Bi6Ti3MoO18 in P1, #1 by r2SCAN => single-crystal elastic constant C44 54.1 GPa, single-crystal elastic constant C55 63.7 GPa, single-crystal elastic constant C66 36.6 GPa, single-crystal elastic constant C14 4.9 GPa, single-crystal elastic constant C15 -0.8 GPa, single-crystal elastic constant C16 0.5 GPa
Ag2MgP2S6 in C2/c by r2SCAN+rVV10 => minimum P–S interatomic distance 2.03 Å, minimum Ag–S interatomic distance 2.47 Å, minimum Mg–S interatomic distance 2.58 Å
Pd9ZnSb2 in P4/mmm by r2SCAN => Pd 4d electron count per atom (filled states) 9.4, normalized first moment of the occupied Pd 4d projected density of states about EF -2.72 eV, Zn 3d electron count per atom (filled states) 10, normalized first moment of the occupied Zn 3d projected density of states about EF -6.87 eV, Sb 5s electron count per atom (filled states) 1.6, normalized first moment of the occupied Sb 5s projected density of states about EF -9.78 eV
Zr4AuZnC2 in P-6m2, #187 by r2SCAN => mean atoms-in-molecules (AIM) charge on Zr 1.68 e, mean atoms-in-molecules (AIM) charge on Au -1.30 e, mean atoms-in-molecules (AIM) charge on Zn -1.05 e, mean atoms-in-molecules (AIM) charge on C -2.17 e
Zr4GaC2S in P-6m2, #187 by r2SCAN => modulus of rigidity 108 GPa, E-modulus 262 GPa, Poisson's ratio (μ) 0.21, volumetric mass density 6.26 g/cm^3, modulus of hydrostatic compression 150 GPa, universal anisotropy 0.02
Tl2C2O4 in P2_1/c, #14 by r2SCAN => ⟨V_Bader⟩(Tl) 29.5 Å3, ⟨V_Bader⟩(C) 4.4 Å3, ⟨V_Bader⟩(O) 15.2 Å3
Ba3Bi2O8 in R-3m, #166 by r2SCAN => hydrostatic pressure coefficient of the energy gap 11.7 meV/GPa, calculated hydrostatic deformation potential of the gap (dE_g/dlnV) -0.73 eV, calculated logarithmic volume derivative of the minimum direct bandgap -0.73 eV, modulus of hydrostatic compression 62.4 GPa
BaMgAuZn2 in Imm2, #44 by r2SCAN => modulus of rigidity 13.9 GPa, E-modulus 38.1 GPa, Poisson's ratio (μ) 0.37, volumetric mass density 6.87 g/cm^3, modulus of hydrostatic compression 47.7 GPa, universal anisotropy 1.1
Zr3NiPtAuAl3 in P-6, #174 by r2SCAN => mean atoms-in-molecules (AIM) charge on Zr 1.66 e, mean atoms-in-molecules (AIM) charge on Ni -3.00 e, mean atoms-in-molecules (AIM) charge on Pt -3.14 e, mean atoms-in-molecules (AIM) charge on Au -2.70 e, mean atoms-in-molecules (AIM) charge on Al 1.29 e
Cu2PtO5 in C2/c, #15 by r2SCAN+U => copper 3d density of states at the Fermi energy per eV per copper atom 0.070, platinum 5d density of states at the Fermi energy per eV per platinum atom 0.24, oxygen 2p density of states at the Fermi energy per eV per oxygen atom 0.13
YMg11In in C2/m by r2SCAN => yttrium 4d density of states at the Fermi energy per eV per yttrium atom 1.08, indium 5s density of states at the Fermi energy per eV per indium atom 0.050, indium 5p density of states at the Fermi energy per eV per indium atom 0.34
Lu5Ir3 in P6_3/mcm, #193 by r2SCAN => lutetium 5d density of states at the Fermi energy per eV per lutetium atom 0.46, lutetium 4f density of states at the Fermi energy per eV per lutetium atom 0.003, iridium 5d density of states at the Fermi energy per eV per iridium atom 0.20